DFT results

## H-covered GaN(0001), reaction Mg(C5H5)2(g) + H* → MgC5H5* + C5H6(g) (exchange with a surface group; the molecule's C atom bonds to the surface group's H atom, and the rest of the molecule stays on the surface) at a surface Ga atom, H on three top atoms in four, 1.05 nm² cell
r2SCAN+rVV10 results
remark: not checked against measurements; crowded by its periodic images; other bonds change too
activation barrier (from the adsorbed state): 1.40 eV
transition-state energy (relative to the separated reactants): 0.34 eV
reverse barrier (from the adsorbed state): 0.70 eV

## Si(100)-(2×1) with H-Si-Si-H surface dimers (one H per dimer atom), reaction Si-H* + SiH2I2 → Si-I* + SiH3I, slab cell with a surface area of 1.18 nm²
rev-vdW-DF2//r2SCAN+rVV10 results
remark: r2SCAN+rVV10 missed its lab check on barriers
activation barrier (from the adsorbed state): 1.31 eV
transition-state energy (relative to the separated reactants): 0.93 eV